Calculated properties

Co2HfSi2 in I4/mmm | HSE12s | near-Fermi-level density of states (DOS, window half-width ≈ 0.2 eV): 0.276 states/eV per atom
SrZrAu2 in P4/mmm, #123, on the lattice of SrZrPt2 | DFT (LDA) | near-Fermi-level density of states (DOS, window half-width ≈ 0.2 eV): 0.928 states/eV per atom | average vF: 3.515 10⁵ m/s